DFT results

| compound | space group | theory | V/N [A^3/atom] |
|---|---|---|---|
| BaSr(CN2)Br2 | Cm, #8 | r²SCAN | 25 |